| Crystal | Symmetry | System | Functional | Remark | Result |
|---|---|---|---|---|---|
| CsNa8B21O36 | I-4 | Si on B's site, site 8g at 0.12 0.77 0.17 | HSE06 | - | transition level above valence band (+1/-1) 5.57 eV; transition level below conduction band (+1/-1) 0.98 eV |
| Sc11Nb3O24 | P1 | nitrogen-on-oxygen substitution, site 1a at 0.44 0.84 0.76 | r2SCAN with HSE06 band edges | - | transition level above valence band (+3/+2) 0.88 eV; transition level below conduction band (+3/+2) 3.64 eV |
| Rb2AgAs3Se6 | P2_1/c | hydrogen interstitial | HSE06 | - | transition level above valence band (+1/-1) 1.09 eV; transition level below conduction band (+1/-1) 1.05 eV |
| half-Heusler TaRuSb | - | selenium-on-antimony substitution | r2SCAN with HSE06 band edges | further charges may be stable | transition level above valence band (+1/0) 1.29 eV; transition level below conduction band (+1/0) 0.01 eV |